DFT results

Q: What does DFT (LDA) give for 1T-NbTe₂ (space group P3̄m1)?
A: The electronic DOS in a window of about ±0.2 eV centered on the Fermi energy is 0.640 states/eV per atom and the average Fermi velocity is 4.602 10⁵ m/s.

Q: What does DFT (PBEsol) give for the (001) surface of Zr3Zn2O (space group P4132) (5.4 Å film)?
A: The electronic DOS in a window of about ±0.2 eV centered on the Fermi energy is 0.845 states/eV per atom.

Task: estimate the DFT (r2SCAN) result for a (100) slab of PdPtGe (space group P4/nmm) (9.6 Å film) (remark: doubtful).
Answer: electronic DOS in a window of about ±0.2 eV centered on the Fermi energy 0.361 states/eV per atom

Q: What does r2SCAN+D3(BJ) give for a (001) thin film of MgZnO₂ (about 12 Å thick ({110} on the underlying cubic axes), with Cu for the outermost Zn)?
A: The electronic DOS in a window of about ±0.2 eV centered on the Fermi energy is 0.209 states/eV per atom, the spin polarization near the Fermi level is -97.20 % and the maximum spin magnetic moment on a single atom is 0.572 μ_B.